Computed values

GeH₃BCl₅AsSi (space group P2₁/m), under 1 GPa pressure by HSE06+D3(BJ) → calculated energy gap 3.55 eV
Mg₂RuH₆ (magnesium ruthenium hydride) (space group Fm3̄m) by LDA → electron band mass 0.67 m0
NiCdF6 (space group R-3), -1% uniaxial strain along [0001] by MN12-SX → calculated energy gap 4.36 eV
MnVSe₃ (manganese vanadium selenide) (space group P2₁/m) by rVV10 → density of states N(E) averaged over approximately E_F ± 0.2 eV 0.560 states/eV per atom, maximum spin magnetic moment on a single atom 3.042 Bohr magnetons
ordered VPtSe₂.₅Te₁.₅ (space group P3m1) by OFR2 → density of states N(E) averaged over approximately E_F ± 0.4 eV 0.592 states/eV per atom, spin polarization near E_F 66.63 %, maximum spin magnetic moment on a single atom 1.663 Bohr magnetons
CdHg2Zn3Se6 (space group Pmm2) by PET-MAD-S 1.6 (machine-learned potential) → E_form -0.63 eV per atom
C₈H₈OSe₂ (space group P1̄) by DSH → calculated direct gap E_g,dir 3.860 eV
intermetallic TaFe₄Zn (space group F4̄3m) by HISS → magnetization M 1.60 μB/atom
WMn2Zn (space group P4/mmm) by r²SCAN → density of states N(E) averaged over approximately E_F ± 0.2 eV 0.647 states/eV per atom, avg. Fermi velocity v_F 3.349 10⁵ m/s, spin polarization near E_F 27.99 %, maximum spin magnetic moment on a single atom 3.335 Bohr magnetons
VPbO₂ (vanadium lead oxide) (space group R3̄m), ferromagnetic alignment by HSE06 → density of states N(E) averaged over approximately E_F ± 0.4 eV 0.320 states/eV per atom, spin polarization near E_F 77.10 %, maximum spin magnetic moment on a single atom 1.524 Bohr magnetons
beta-niobium hemicarbide (space group P3̄1m), under uniaxial strain of -3% in the [112̄0] direction by revTPSS → density of states N(E) averaged over approximately E_F ± 0.2 eV 0.442 states/eV per atom
BaAu₂HfS₄ (barium gold hafnium sulfide) (space group I222) by PBEsol → volume 24.8 Å³ per atom